DFT results

Task: estimate the DFT (r2SCAN) result for a (100)-oriented surface of ThCuPO (P4/nmm, No. 129) (film 7.7 angstroms in thickness).
Answer: electron affinity 3.04 eV

Q: What does hybrid DFT (HSE06) give for the (100) surface of KNOF2 (Pnma) (13.8 Å film)?
A: The electron affinity is 3.15 eV.

Q: What does DFT (r2SCAN) give for a (111)-oriented surface of CaF2-type uranium dinitride (film 12.1 angstroms in thickness)?
A: The electron affinity is 4.67 eV.

Q: What does DFT (LDA) give for a (11-20)-oriented film of lead telluride (ca. 11 Å thick, outermost lead exchanged for mercury)?
A: The electron affinity is 4.87 eV.

Q: What does HSEsol give for Bi replacing S (3-fold site) in a sheet of scandium(III) sulfide (1/21 substitution) (remark: doubtful)?
A: The electron affinity is 5.20 eV.

Task: estimate the DFT (r2SCAN) result for a (100)-oriented film of CsRbCaCl₄ (with a thickness of about 8 Å).
Answer: electron affinity 0.90 eV

Q: What does DFT-PBEsol give for a (101)-oriented surface of Rb₄SSe (P4/mmm, No. 123) (film 13.5 angstroms in thickness)?
A: The electron affinity is 1.20 eV.

Q: What does hybrid DFT (HSE06) give for a (001)-oriented surface of PbF₃ (Fm-3m, No. 225) (film 13.5 angstroms in thickness)?
A: The electron affinity is 5.82 eV.

Task: estimate the HISS result for a (10-10)-oriented surface of Tl₂MnGeCl₆ (R-3, No. 148) (film 8.3 angstroms in thickness) (remark: not the ground state).
Answer: electron affinity 2.48 eV

Task: estimate the BLYP result for a (100)-oriented surface of barium molybdate (P2₁/m, No. 11) (film 13.8 angstroms in thickness).
Answer: electron affinity 1.36 eV

Task: estimate the DFT-PBEsol result for a (110)-oriented surface of half-Heusler ZrPdGe (F-43m, No. 216) (film 8.6 angstroms in thickness).
Answer: electron affinity 3.89 eV

Q: What does DFT (r2SCAN) give for a (010)-oriented surface of Ga₂Al₃As₄Sb (Imm2, No. 44) (film 6.1 angstroms in thickness)?
A: The electron affinity is 4.86 eV.

Q: What does hybrid DFT (HSE06) give for a (010)-oriented surface of BaSrCdAs₂ (Cmc2₁, No. 36) (film 8.7 angstroms in thickness)?
A: The electron affinity is 1.71 eV.

Task: estimate the DFT (r2SCAN) result for a (110)-oriented surface of TiVO₄ (Pmc2₁, No. 26) (film 10.4 angstroms in thickness).
Answer: electron affinity 5.41 eV

Task: estimate the DFT (LDA) result for a (11-20)-oriented surface of CaZrNi₂Sb₂ (R3m, No. 160) (film 4.3 angstroms in thickness).
Answer: electron affinity 3.32 eV

Task: estimate the DFT-PBEsol result for a (001)-oriented surface of SnGeO₄ (C2/m, No. 12) (film 7.4 angstroms in thickness).
Answer: electron affinity 5.82 eV

Task: estimate the DFT (r2SCAN) result for a (110)-oriented surface of BiSO₃F (P2₁/m, No. 11) (film 7.6 angstroms in thickness).
Answer: electron affinity 2.71 eV

Task: estimate the rVV10 result for a nanosheet of GaSe₂ (P-1, No. 2) (4-layer).
Answer: electron affinity 4.56 eV

Task: estimate the DFT (r2SCAN) result for the (010) surface of Ga2NP (Cm) (7.0 Å film).
Answer: electron affinity 4.08 eV

Q: What does LAK give for a (100)-oriented surface of AlBN₂ (P-4m2, No. 115) (film 4.2 angstroms in thickness)?
A: The electron affinity is 3.72 eV.

Q: What does HSEsol give for a (010)-oriented surface of FrAsH (C2/m, No. 12) (film 8.6 angstroms in thickness)?
A: The electron affinity is 2.54 eV.

Q: What does DFT (LDA) give for the (11-20) surface of KGeVCl6 (P312) (6.5 Å film)?
A: The electron affinity is 4.87 eV.

Task: estimate the hybrid DFT (HSE06) result for a (001)-oriented surface of BaCu₂HfSe₄ (I222, No. 23) (film 12.7 angstroms in thickness).
Answer: electron affinity 3.10 eV

Q: What does hybrid DFT (HSE06) give for the (11-20) surface of InAl2BAs4 (R3m) (7.9 Å film)?
A: The electron affinity is 3.88 eV.